Computed values

IrRh2Fe3Co2 (space group Fmmm)
functional: MGGAC
density of states within about 0.2 eV of the Fermi energy: 0.744 states/eV per atom
spin polarization near the Fermi level: -30.71 %
maximum local spin moment: 3.081 μ_B

V2NbGa2 (space group P4/mbm), -1.6% uniaxial strain along [110]
functional: v2-sregTM
density of states within about 0.2 eV of the Fermi energy: 0.498 states/eV per atom